At the DD-PBE0 on HSE06 geometries level, the Cu-vacancy pair (CuZn–VO) in wurtzite ZnO (P6_3mc) (charge 0, spin 1/2, about Cs symmetry, nucleus: Cu with 3 O at 1.91 to 1.95 Å, part of the defect and with the most spin) (remark: not checked against measurements; this charge is never the stable one; the sign means little, as η is near 1) shows a ⁶³Cu quadrupole coupling constant CQ of 112 MHz.
At the r²SCAN on HSE06 geometries level, Cu on Si's site in 3C-SiC (F-43m) (3C polytype, charge +1, spin 1, about C3v symmetry, nucleus: Cu with 4 C at 2.00 to 2.03 Å, part of the defect and with the most spin) (remark: not checked against measurements) shows a ⁶³Cu quadrupole coupling constant CQ of -43.1 MHz.
At the HSE06 level, the N-Cu pair (N_{O}–Cu_{i}) in corundum (Al2O3) (charge +1, spin 1/2, about C1 symmetry, nucleus: Cu with 1 N at 1.90 Å, 5 O at 1.96 to 2.05 Å and 2 Al at 2.22 to 2.25 Å, part of the defect and with the most spin) (remark: not checked against measurements) shows a ⁶³Cu quadrupole coupling constant CQ of -92.9 MHz and a ηQ of 0.18.